DFT results

Formula; Space group; Case; Functional; Remark; Result
K4SeSO6; P3m1; (0001)-plane biaxial strain: -1%; PET-MAD-S 1.6 (machine-learned potential); -; "energy relative to the unstrained cell 0.772 meV/atom; mean in-plane stress, positive in tension -0.666 GPa"
KLa2NbO6; C2/m; +1% biaxial strain in the (001) plane; r2SCAN meta-GGA; -; "energy relative to the unstrained cell 1.951 meV/atom; mean in-plane stress, positive in tension 1.938 GPa"
GaAgSe2; P-4m2; ε_[110] = +1.6%, uniaxial; MS0; -; "energy relative to the unstrained cell -0.251 meV/atom; uniaxial stress, positive in tension 0.531 GPa"
In2RuFeSc2; Amm2; ε_[100] = +2.4%, uniaxial; SOGGA; -; "energy relative to the unstrained cell 5.077 meV/atom; uniaxial stress, positive in tension 3.984 GPa"
In4Se5S; Cm; ε_[010] = +1.2%, uniaxial; r2SCAN+D3(BJ); -; "energy relative to the unstrained cell 0.986 meV/atom; uniaxial stress, positive in tension 1.021 GPa"
Sn2HgMgAs3P; P1; (001)-plane biaxial strain: +1.5%; r2SCAN meta-GGA; -; "energy relative to the unstrained cell 2.661 meV/atom; mean in-plane stress, positive in tension 1.023 GPa"
Al3Ga2As3Sb2; Imm2; (001)-plane biaxial strain: -1.5%; DFT (PBEsol); -; "energy relative to the unstrained cell 3.506 meV/atom; mean in-plane stress, positive in tension -1.516 GPa"
Cs3TeO4F; P-43m; +3% biaxial strain in the (111) plane; SevenNet-l3i5+D3(BJ) (machine-learned potential); -; "energy relative to the unstrained cell 5.544 meV/atom; mean in-plane stress, positive in tension 1.030 GPa"
ZnSrO2; R-3m; under biaxial strain of +2% in the (10-10) plane, other dimensions fixed; r2SCAN meta-GGA; -; "energy relative to the unstrained cell 8.556 meV/atom; mean in-plane stress, positive in tension 3.497 GPa"
SnHfS4; P-3m1; (0001)-plane biaxial strain: +1.5%; rev-vdW-DF2; -; "energy relative to the unstrained cell 4.713 meV/atom; mean in-plane stress, positive in tension 2.194 GPa"
Be5MgS2Te4; P3m1; uniaxial [0001] strain of +3%, laterally clamped; r2SCAN meta-GGA; -; "energy relative to the unstrained cell 8.270 meV/atom; uniaxial stress, positive in tension 4.004 GPa"
In2YNaBr6; R3; +5.4% shear, axes [0001] and [11-20]; DFT (PBEsol); -; "energy relative to the unstrained cell 1.893 meV/atom; shear stress 0.329 GPa"
PtLi2O3; C2/m; uniaxial [100] strain of +2.25%, laterally clamped; r2SCAN meta-GGA; -; "energy relative to the unstrained cell 3.310 meV/atom; uniaxial stress, positive in tension 5.011 GPa"
L12 SnPd3; Pm-3m; under biaxial strain of +1.5% in the (111) plane, other dimensions fixed; SG4; -; "energy relative to the unstrained cell 8.627 meV/atom; mean in-plane stress, positive in tension 5.676 GPa"
AuSiAs; R3m; ε_[11-20] = -3%, uniaxial; PET-OMAD-S (machine-learned potential); -; "energy relative to the unstrained cell 5.299 meV/atom; uniaxial stress, positive in tension -2.540 GPa"
4H-Ge; -; (11-20)-plane biaxial strain: +3.6%; optPBE-vdW; -; "energy relative to the unstrained cell 23.87 meV/atom; mean in-plane stress, positive in tension 3.937 GPa"
Tl2H2I3Br; Fmm2; (001)-plane biaxial strain: +0.5%; DFT (PBEsol); -; "energy relative to the unstrained cell 0.139 meV/atom; mean in-plane stress, positive in tension 0.145 GPa"
rock-salt ZnO; Fm-3m; ε_[001] = -0.5%, uniaxial; TPSS; -; "energy relative to the unstrained cell 0.273 meV/atom; uniaxial stress, positive in tension -0.835 GPa"
In2AlMg; I-4m2; (001)-plane biaxial strain: +3%; LAK; doubtful; energy relative to the unstrained cell 6.783 meV/atom
Sb2S2Se; R-3m; (0001)-plane biaxial strain: -2.25%; HSE06+D3; doubtful; energy relative to the unstrained cell 9.434 meV/atom
Al2LuSi2; P-3m1; (0001)-plane biaxial strain: +1.6%; PET-OMat-S (machine-learned potential); -; "energy relative to the unstrained cell 4.719 meV/atom; mean in-plane stress, positive in tension 2.441 GPa"
TiHfMg2O6; R3; uniaxial [0001] strain of +1.5%, laterally clamped; r2SCAN-L; -; "energy relative to the unstrained cell 1.845 meV/atom; uniaxial stress, positive in tension 4.308 GPa"
Sb4Se4TeS; P2/m; under biaxial strain of -1.5% in the (001) plane, other dimensions fixed; HSE06+D3(BJ); -; "energy relative to the unstrained cell 5.245 meV/atom; mean in-plane stress, positive in tension -1.901 GPa"
AlIn4PAs4; R3m; ε_[11-20] = -3%, uniaxial; DFT (PBEsol); -; "energy relative to the unstrained cell 6.287 meV/atom; uniaxial stress, positive in tension -2.546 GPa"
LaNiO4; P-1; +2% uniaxial strain along [001], other dimensions held; PET-OMat-S (machine-learned potential); -; "energy relative to the unstrained cell 2.677 meV/atom; uniaxial stress, positive in tension 3.043 GPa"
AcF2I; P-3m1; uniaxial [1-100] strain of -2.4%, laterally clamped; r2SCAN+rVV10; -; "energy relative to the unstrained cell 5.203 meV/atom; uniaxial stress, positive in tension -2.993 GPa"
HfO2; P42/nmc; -3% biaxial strain in the (110) plane; DFT (PBEsol); -; "energy relative to the unstrained cell 32.04 meV/atom; mean in-plane stress, positive in tension -16.45 GPa"
MoLi3O3F3; R3; (0001)-plane biaxial strain: -1%; DFT (PBEsol); -; "energy relative to the unstrained cell 0.912 meV/atom; mean in-plane stress, positive in tension -1.435 GPa"
CaSr2O3; P-3m1; (0001)-plane biaxial strain: +0.5%; r2SCAN meta-GGA; -; "energy relative to the unstrained cell 0.404 meV/atom; mean in-plane stress, positive in tension 0.992 GPa"
SrBaF2; R-3m; (0001)-plane biaxial strain: +3%; PET-MAD-S 1.6 (machine-learned potential); -; "energy relative to the unstrained cell 11.01 meV/atom; mean in-plane stress, positive in tension 1.970 GPa"
Ta2BaO6; P-31m; (11-20)-plane biaxial strain: +1.5%; DFT (PBEsol); -; "energy relative to the unstrained cell 2.747 meV/atom; mean in-plane stress, positive in tension 1.894 GPa"
In5As4Sb; R3m; +1.5% uniaxial strain along [11-20]; PET-MAD-S 1.6 (machine-learned potential); -; "energy relative to the unstrained cell 1.262 meV/atom; uniaxial stress, positive in tension 0.943 GPa"